r²SCAN gives TlInF6 (space group R-3) a density of states effective mass of holes mdh of 11.86 mₑ, a VB1–VB2 splitting at the VBM of 0.00 eV, a smallest separation ΔE_min to the next band for near-edge hole states of 0.00 eV and a splitting between the spin-up and spin-down valence band maxima of 0.00 eV.